Computed values

| Compound | Space group | Case | Method | Remark | Result |
|---|---|---|---|---|---|
| dissociation of adsorbed cyclo[CH(O)CHCHCH2CHCH] into cyclo[CH(O)CHCHCHCHCH]* and H* on Ir(100) | - | - | RPBE//rev-vdW-DF2 | - | activation barrier from the adsorbed reactant 0.77 eV |
| amorphous In-Zn mixed oxide with a molar In-to-Zn ratio of 1:5 | - | O atom (bonded to 1 In and 3 Zn; 3.22 Å from the defect) at interstitial H (charge -1; as H on metal; nearest metals Zn at 1.6 Å, Zn at 1.6 Å, Zn at 2.6 Å, Zn at 2.7 Å and Zn at 2.9 Å) | LAK on r²SCAN geometries | such values missed their lab check; a learned potential made the glass; the structure isn't a minimum in HSE06; usually not the lowest form at this charge; includes a lasting rearrangement of the glass | quadrupole coupling C_Q of ¹⁷O -2.13 MHz |
| Zn/Hf co-doped rocksalt Al0.67Sc0.33N with 2.08% Zn and 2.08% Hf on the cation sites | - | fully relaxed, single Al30Sc16HfZnN48 SQS | HSE06 on r²SCAN+rVV10 geometries | the same calculation in r2SCAN+rVV10 missed its lab check | energy relative to the wurtzite phase 114.8 meV per formula unit |
| CH2CNCCH2* on Co/Si-terminated CoSi2(110) | - | - | optB88-vdW//rev-vdW-DF2 | the same calculation in rev-vdW-DF2 missed its lab check | formation energy (against CH4(g), NH3(g) and H2(g)) 4.48 eV |
| cubic indium oxide | - | Zn_{In}–Ga_{In} center, charge 0, spin 1/2, on the In site with 6 O at a mean 2.18 Å and the In site with 6 O at a mean 2.19 Å, about C1 symmetry, nucleus: O with 1 Ga at 2.12 Å and 2 In at 2.21 to 2.31 Å, with the most spin | r²SCAN on HSE06 geometries | a lower, rearranged state exists | quadrupole coupling eQVzz/h of ¹⁷O -11.1 MHz; net spin on the atom (in its Voronoi cell) 0.738 electrons |
| gas-phase reaction Ir(hfac)(CO)2 + SiH2Cl2 → Ir(SiH2Cl)(hfac)Cl(CO)2 | - | hfac: hexafluoroacetylacetonate | PW6B95-D3(BJ)//ωB97X-D3(BJ) | the same calculation in ωB97M-V missed its lab check on transition metals' reaction enthalpies | reaction enthalpy at 298 K 6.8 kJ/mol |
| breaking of the Ge-O bond in a cluster model of SiGe oxide, Ge(OH)3-OSiH3, on reaction with HF in the aqueous phase | - | associative pathway, 2 additional explicit waters, etchant concentration 1 mol/L | PBE0-D3(BJ)/SMD//B3LYP-D4 | this method missed its lab check; the change with temperature is unreliable | log10 of the Eyring rate per bond in s⁻¹ (80 °C, 1 mol/L of etchant) 5.8 |
| Mg monomer at an A step (square microfacet) on Ru(0001) | - | - | transition-state theory on PBEsol | the same calculation in r2SCAN+rVV10 missed its lab check on barriers | rate per path of hopping along the step's foot (25 °C) 6.3e+07 s⁻¹; rate per path of hopping along the step's foot (100 °C) 5.9e+08 s⁻¹; rate per path of hopping along the step's foot (250 °C) 7.5e+09 s⁻¹; rate per path of hopping along the step's foot (400 °C) 3.1e+10 s⁻¹ |
| (101) surface of α-cristobalite SiO2 with a single-silanol density of 4.9 nm⁻² | - | C atom (in C10H29N4Ta; bonded to 3 H and N; one of 6 alike) of reacted Ta(NtBu)(NMe2)3 (turned into C10H29N4Ta (with H2 from the slab, on O)), adsorbed at a surface density of 0.61 × 10¹⁴ per cm² | r²SCAN ΔSCF on r²SCAN+rVV10 geometries | not checked against measurements; other products may be lower | core-level C 1s binding-energy shift (relative to C bonded to 3 H and N in gaseous Ta(NtBu)(NMe2)3, a mean over 6 such atoms) 0.63 eV; initial-state part of the C 1s shift (relative to C bonded to 3 H and N in gaseous Ta(NtBu)(NMe2)3, a mean over 6 such atoms) 1.14 eV; final-state (screening) part of the C 1s shift (relative to C bonded to 3 H and N in gaseous Ta(NtBu)(NMe2)3, a mean over 6 such atoms) -0.51 eV |
| NO adsorbed on Al/Cu-terminated η2-CuAl(001) (axes b < c < a) | - | - | rev-vdW-DF2 | - | zero-point energy change on adsorption 0.04 eV; net Bader charge on the adsorbate -2.19 e; work function change on adsorption (one adsorbate per 1.23 nm²) 0.23 eV; highest harmonic wavenumber of the adsorbate 674 cm-1 |
| disilicon dinitride oxide (Si2N2O) | Cmc21 | Al_{Si}–Al_{Si} center, charge -1, spin 1/2, about C1 symmetry, nucleus: N with 1 Si at 1.73 Å and 2 Al at 1.87 to 1.88 Å, with the most spin | HSE06 | - | net p spin on the atom (in its PAW sphere) 0.525 electrons |
| Ge–O scission by HF2⁻(aq) in the Ge(OH)3-OSiH3 cluster representing the oxide of SiGe | - | associative pathway, 2 additional explicit waters, etchant concentration 1 mol/L | LC-ωPBE-D3(BJ)/SMD//B3LYP-D4 | this method missed its lab check | Gibbs energy of the reactant complex relative to the separated reactants (25 °C) 8.8 kJ/mol; Gibbs energy of the first transition state relative to the separated reactants (Ge-F forms, 25 °C) 28.5 kJ/mol; Gibbs energy of the intermediate relative to the separated reactants (adduct, 25 °C) 14.7 kJ/mol; Gibbs energy of the second transition state relative to the separated reactants (Ge-O breaks and H transfer, 25 °C) 43.2 kJ/mol; Gibbs energy of the product complex relative to the separated reactants (25 °C) 0.5 kJ/mol |
| the W adatom on Si-terminated C11b WSi2(001) | - | ideal cut, lowest-energy termination | RPBE | not checked against measurements; its lowest form is W on Si's site plus Si adatom; this ideal face wouldn't be stable in equilibrium; may not be converged with the cell's size | effective formation energy (against the bulk, stoichiometric crystal at 300 °C) 1.24 eV |
| the gas-phase protolysis In(CH3)(NH2)2 + NH3 → In(NH2)3 + CH4 | - | - | ωB97X-D3(BJ) | - | reaction entropy at 298 K and 1 bar -26.5 J/(mol K); zero-point contribution to the reaction enthalpy 0.0 kJ/mol |
| the gas-phase silylation WO2Cl2 + SiH2Cl2 → WO2(SiHCl2)Cl + HCl | - | - | ωB97X-D3(BJ) | - | W-Si distance (new bond in the first product) 2.54 Å; W-Si Mayer bond order (new bond in the first product) 0.86; Hirshfeld charge on the W in the first product 0.67 e; H-Cl distance (new bond in the second product) 1.28 Å; H-Cl Mayer bond order (new bond in the second product) 0.99 |
| P-4m2 InAlP2 doped with 1.4×10²¹ cm⁻³ Cd (12.5% of the In sites) | - | ordered-alloy model, periodic arrangement of neutral dopant atoms, cell size and shape as in the undoped r2SCAN bulk | r2SCAN | the same calculation in HSE06 missed its lab check | change from spin-orbit coupling in the optical effective mass (undoped host with as many holes in rigid bands) 4 % |
| amorphous In-Ga-Zn-O (In:Ga:Zn = 1:4:1) | - | O atom (bonded to 2 Ga; to 3 Ga without the defect; 3.18 Å from the defect) at an O vacancy (charge 0; the missing O was bonded to 2 Ga; nearest metals Ga at 1.7 Å, Ga at 1.7 Å, Zn at 2.7 Å, Ga at 2.9 Å and Zn at 3.1 Å) | r2SCAN | not checked against measurements; a learned potential made the glass; with the core hole its sign may differ | initial-state O 1s binding-energy shift (relative to its element's mean in the defect-free film) 0.21 eV; initial-state O 1s binding-energy shift (relative to the same atom without the defect) -0.12 eV |
| cluster of 3 Mg atoms on Mo(110) | - | best structure from the search, no reaction with the substrate | RPBE | the same calculation in r2SCAN+rVV10 missed its lab check | binding energy per atom against isolated adatoms (positive if bound) 0.08 eV; energy to detach one atom as an isolated adatom 0.14 eV; energy per atom relative to the bulk metal -0.44 eV; binding energy per atom against free atoms (positive if bound) 1.77 eV |
| unsupported (101) nanosheet comprising 5 cationic layers of t-Hf0.5Zr0.5O2 (P42/nmc) | - | hkl for a 3.6 × 3.6 × 5.2 Å cell, Hf/Zr planes alternating, +4 O (peroxide) per face per 45 Å² | r²SCAN+rVV10 | not checked against measurements; the bare film is only metastable; it may have no barrier to the lower form; only metastable | energy change from the bare film (per O added as a peroxide, taking up O2, negative if favorable) 0.453 eV; change in ionisation energy from the bare film (from the bulk band edge, mean of both faces) 0.29 eV |
| gas-phase dissociative electron attachment e⁻ + La(SiMe3)Cl2 → La(SiMe3)Cl⁻ + Cl | - | - | CCSD(T)//ωB97X-D3(BJ) | not checked against measurements; spin-contaminated | thermochemical threshold energy at 0 K 4.17 eV |
| reaction SiH3CH3* → SiH2CH3* + H* on Si-terminated NbSi2(10-12) precovered with 7.8 CH3 per nm² | - | simulation cell of 1.53 nm² in the surface plane | r²SCAN+rVV10//rev-vdW-DF2 | the same calculation in rev-vdW-DF2 missed its lab check on clean surfaces' barriers; the surface itself rearranges; the layer rearranges into a higher form than its reference, and a lower one may exist; an adsorbed state may be short-lived; the barrier may be far too high, as the path may not begin at the reactant's lowest pose; may include a further rebuilding of the surface | reverse activation barrier from the separately adsorbed products 0.48 eV |
| V_In close to the interface of Al2O3 and In-terminated InP(001) | - | 3.5 Å deep in InP, measured from interface 1 (upper cation-terminated (001) face of InP against Al2O3), 4 P neighbours | HISS | one site in one model; shallow levels aren't counted; the defect moves or rebonds away from this site | stable charge with the Fermi level at the VBM of InP 1 e; stable charge with the Fermi level at the CBM of InP -3 e |
| aqueous reaction H3PO4 + Al(OH)2(NHAlF2(H2O))(H2O) → P(O)(OH)2(OAlF2(H2O)) + Al(OH)2(NH2)(H2O) | - | 1 M undissociated species in pure water, implicit solvent only | LC-ωPBE-D3(BJ)/SMD//B3LYP-D4 | checked against only a few measurements | Gibbs energy of reaction at 25 °C -60.8 kJ/mol |
| germanium (Ge) | Fd-3m | ordered alloy with selenium at a site fraction x = 1/16 on the germanium sublattice, charge-neutral Ge15Se cell with F-43m symmetry, under [111] uniaxial tensile stress, remaining stresses zero | r2SCAN | - | distance between the Ge-Se neighbours that the load stretches most (at 0% tensile strain) 2.615 Å; distance between the Ge-Se neighbours that the load stretches most (at 1% tensile strain) 2.635 Å; distance between the Ge-Se neighbours that the load stretches most (at 2.5% tensile strain) 2.674 Å; distance between the Ge-Se neighbours that the load stretches most (at 5% tensile strain) 2.752 Å; distance between the Ge-Se neighbours that the load stretches most (at 7.5% tensile strain) 2.850 Å; distance between the Ge-Se neighbours that the load stretches most (at 10% tensile strain) 2.966 Å |
| interstitially incorporated H close to where the Al2O3 film meets the 4H-SiC(0001) substrate | - | 2.5 Å into the 4H-SiC from interface 2, the C face, (000-1), of 4H-SiC against Al2O3, bonded to 1 C + 1 Si at charge +1, bonded to 1 C at charge -1 | TASK | one site in one model; the same calculation in HSE06 missed its lab check | effective correlation energy U (charge 0) -0.08 eV |
| MgO | Fm-3m | F on O's site next to a vacancy of Mg, charge +2, spin 3/2, about C2v symmetry, nucleus: F with 5 Mg at 2.09 to 2.18 Å, part of the defect, 3.05 Å from the atom with the most spin | r²SCAN on HSE06 geometries | HSE06, which gave the structure, may spread the hole too far | net spin on the atom (in its Voronoi cell) 0.000 electrons |
| TS3 for Si–Ge bond cleavage in Si(OH)3-Ge(SiH3)3 (SiGe cluster model) by aqueous HF2⁻ | - | 3 further explicit waters, etchant at 1 mol/L, associative path; at this point: H transfer | ωB97M-V/SMD//B3LYP-D4 | - | intrinsic atomic orbital charge on the central Si 1.95 e; intrinsic atomic orbital charge on the leaving Ge -0.40 e |
| isolated Na adatom on clean β-Mo2N(001) | - | - | RPBE | the same calculation in r2SCAN+rVV10 missed its lab check on metal adatoms | adsorption energy from the free atom (negative if bound) -1.275 eV |
| amorphous In-Zn mixed oxide with a molar In-to-Zn ratio of 2:1 | - | O atom (of a hydroxyl; neighbours In at 2.23 Å (which has 5 O), In at 2.25 Å (5 O), In at 2.29 Å (6 O); H at 0.993 Å; 0.99 Å from the defect) at interstitial H (charge +1; as a hydroxyl; nearest metals Zn at 2.3 Å, In at 2.6 Å, In at 2.7 Å, In at 2.8 Å and In at 3.0 Å) | r²SCAN with a full core hole | such values missed their lab check; a learned potential made the glass | shift of the onset of the O K-edge absorption (relative to the same atom without the defect) 1.96 eV; shift of the centroid of the O K-edge absorption (relative to the same atom without the defect) 1.13 eV |
| zinc blende AlN with Li on 12.5% of the cation sites and Si on 25% of the cation sites | - | stress-free, one quasi-random Al30Si12Li6N48 cell | r2SCAN | not checked against measurements | energy relative to the wurtzite phase 80.7 meV per formula unit |
| amorphous In-Ga-Zn-O (In:Ga:Zn = 2:3:1) | - | Ga atom (bonded to 4 O; 2.44 Å from the defect) at interstitial H (charge +1; as a hydroxyl; nearest metals Ga at 2.4 Å, Ga at 2.5 Å, Ga at 2.6 Å, In at 2.8 Å and Zn at 2.8 Å) | r2SCAN | not checked against measurements; a learned potential made the glass; without the cell's charged background, about 0.2 eV higher per unit of positive charge; with the core hole its sign may differ | initial-state Ga 1s binding-energy shift (relative to its element's mean in the defect-free film) 0.10 eV; initial-state Ga 1s binding-energy shift (relative to the same atom without the defect) 0.30 eV |
| clean (010) surface of β-Ga2O3 | - | surface O atom (bonded to 2 Ga, and to W of the adsorbate; 0.2 Å below the adsorbate-free surface's top heavy atom) beside reacted WF6 (split into F5W (on Ga and O) and F (on Ga)), adsorbed at a surface density of 0.73 × 10¹⁴ per cm² | PBEsol ΔSCF on r²SCAN+rVV10 geometries | its lab check passed, but had no case like this; the surface is metastable, as it has a lower form; other products may be lower | core-level O 1s binding energy (from the vacuum level of the adsorbate-free surface, calibrated to one measured line) 537.14 eV; core-level O 1s binding-energy shift (relative to the substrate's own line) 0.72 eV |